Calculated properties

## aq. H<sub>2</sub>O<sub>2</sub> oxidation of Ga(OH)<sub>2</sub>(H<sub>2</sub>O)-AsH<sub>2</sub> (Ga-As bond, GaAs cluster model), 6 additional explicit water molecules, 1 M etchant, stepwise oxidation
PBE0-D3(BJ)/SMD//B3LYP-D4 results
remark: this method missed its lab check; the metal has fewer neighbors than in many solids, so may react far more easily than its film; the metal may hold too few waters; ωB97M-V's barriers on metals are below measured ones
Gibbs energy of activation at 25 °C taken as the largest increase from the reactants or any preceding minimum: 99.1 kJ mol⁻¹
base-10 logarithm of the per-bond Eyring rate in s⁻¹ at 25 °C and an etchant concentration of 1 mol L⁻¹: -4.6

## Ru solute diffusion along the fcc-Rh Σ7 (321)/[-111] symmetric tilt GB
PBEsol results
remark: the same calculation in r2SCAN missed its lab check
excess energy of Ru on a substitutional site over the most favorable Ru configuration there: 0.00 eV
excess energy of the Ru_Rh–V_Rh defect complex over the most favorable Ru state there: 1.08 eV
E(Ru interstitial or interstitialcy) − E(most stable Ru state there): 1.78 eV

## pristine Mo(110), Ti atom (bonded to 4 O, and to 2 Mo of the surface) of intact adsorbed Ti(OMe)4, adsorbed at a surface density of 0.89 × 10¹⁴ per cm²
RPBE ΔSCF on r2SCAN+rVV10 geometries results
remark: not checked against measurements; less sure for a transition metal in a compound
core-level Ti 2p3/2 binding-energy shift (relative to Ti bonded to 4 O in gaseous Ti(OMe)4, after adding the adsorbate-free surface's work function): -3.35 eV

## Cu [Fm-3m], ordered alloy with Ga on 1 of 16 Cu sites, neutral Cu15Ga cell of symmetry Im-3m, in tension along [110], other stresses relaxed
r2SCAN results
transverse strain along [001] at 1% tensile strain: -0.8 %
transverse strain along [001] at 2.5% tensile strain: -2.2 %
transverse strain along [001] at 5% tensile strain: -4.6 %
transverse strain along [001] at 6.2% tensile strain: -5.9 %
transverse strain along [001] at 6.9% tensile strain: -6.7 %
transverse strain along [001] at 7.5% tensile strain: -7.3 %

## Q³ α-cristobalite SiO<sub>2</sub>(101) surface (4.9 SiOH nm⁻²), band of the bend of OH bonded to Si (mixed with the Si-O stretch of O bonded to Hf and Si; the higher in wavenumber of 2 such; one mode per cell) at the reacting site before the step O-Hf(C5H5)(OH)2* + H2O → O-Hf(OH)3* + CpH (earlier: HfCp(NMe2)3 binds at O-H and loses NMe2 as HNMe2, then H2O replaces the grafted group's NMe2 with OH, releasing HNMe2 (twice)), in-plane cell area of 1.6 nm²
PBEsol results
remark: not checked against measurements; rough, from few k-points
IR intensity per cell summed over both in-plane directions: 59 km/mol

## zinc blende GaN with Mg on 4.17% of the cation sites and Ta on 2.08% of the cation sites, stress-free, one quasi-random Ga45Mg2TaN48 cell
r2SCAN results
remark: not checked against measurements
lattice parameter a: 4.515 Å

## protolytic elimination of HBr from BBr₃ + (CH₃)₂NNH₂ to form BBr₂NHN(CH₃)₂ in the gas phase
transition-state theory with Eckart tunneling on r2SCAN-D4//ωB97X-D3(BJ) results
remark: the same calculation in ωB97M-V missed its lab check on rates; overstated, as the saddle lies below the reactants
base-10 logarithm of the limiting high-pressure rate constant k<sub>∞</sub> in cm³ molecule⁻¹ s⁻¹ at 100 °C: -12.8
base-10 logarithm of the limiting high-pressure rate constant k<sub>∞</sub> in cm³ molecule⁻¹ s⁻¹ at 200 °C: -13.4
base-10 logarithm of the limiting high-pressure rate constant k<sub>∞</sub> in cm³ molecule⁻¹ s⁻¹ at 300 °C: -13.7
base-10 logarithm of the limiting high-pressure rate constant k<sub>∞</sub> in cm³ molecule⁻¹ s⁻¹ at 400 °C: -13.9

## second intermediate in the aqueous cleavage of the Zn-O bond of Zn(OH)(H2O)2-OZn(OH)(H2O)2 (a cluster model of an oxide of In, Ga, Zn or Sn, such as IGZO or ITO) by HF2⁻, 3 further explicit waters, etchant at 1 mol/L, a path on which the metal first binds the new group; at this point: with the bond whole and a new group other than water on the metal
ωB97M-V/SMD//B3LYP-D4 results
Zn(central)–O(leaving) Wiberg index: 0.18
net atomic charge of the zinc centre from intrinsic atomic orbitals: 1.56 e
IAO-derived partial atomic charge on the O being displaced: -1.18 e

## a shorted capacitor of polar (Pca21) ZrO2 (111) between Ag(111) electrodes, 6 cation planes thick, fcc Ag strained to fit the film, abrupt single-domain model, polarization counted from cubic fluorite
LDA on r2SCAN+rVV10 geometries results
remark: not checked against measurements; the electrode is strained by up to 6.2%
out-of-plane electric field in the film (negative when opposite to the polarization): -3.2 MV/cm

## amorphous Ga-Zn oxide (Ga:Zn = 1:2), Zn atom (bonded to 4 O; 3.88 Å from the defect) at an O vacancy holding one H (charge -1; as H on metal; the missing O was bonded to 1 Ga and 3 Zn; nearest metals Zn at 1.8 Å, Zn at 1.9 Å, Ga at 2.3 Å, Zn at 2.4 Å and Zn at 3.3 Å)
HSE06 on r2SCAN geometries results
remark: such values missed their lab check; a learned potential made the glass; metals trap two of the electrons, and in HSE06 such forms are almost never as stable as charge +1; includes a lasting rearrangement of the glass
⁶⁷Zn quadrupole coupling constant (C_Q): 9.6 MHz

## H–Si(100)(2×1) with one Si–H bond per dimer atom, Mo atom (bonded to O and 4 Cl) of intact adsorbed MoOCl4, adsorbed at a surface density of 0.85 × 10¹⁴ per cm²
HSE06 ΔSCF on r2SCAN+rVV10 geometries results
remark: not checked against measurements; partly dissociated, with a bond stretched by over 18%; at best metastable, as a reacted form is lower; a bond of the surface opens; less sure, as electrons probably drifted into a level that the hole pulls down; about the mean of a spin-split line; less sure for a transition metal in a compound
Mo 3d5/2 binding energy shift vs. gaseous MoOCl<sub>4</sub> (reference Mo bonded to O and 4 Cl): -5.00 eV

## Ge vacancy near the SiO<sub>2</sub>/Si<sub>0.75</sub>Ge<sub>0.25</sub>(110) interface (Si<sub>0.75</sub>Ge<sub>0.25</sub> strained to Si), 4.6 Å into the Si<sub>0.75</sub>Ge<sub>0.25</sub> from interface 2, site bonded to 4 Si
r2SCAN results
remark: one site in one model; shallow levels aren't counted; the defect moves or rebonds away from this site
equilibrium trap charge state with the Fermi level at E<sub>v</sub> of Si<sub>0.75</sub>Ge<sub>0.25</sub>: 1 e
stable charge state at the CBM of Si<sub>0.75</sub>Ge<sub>0.25</sub>: -2 e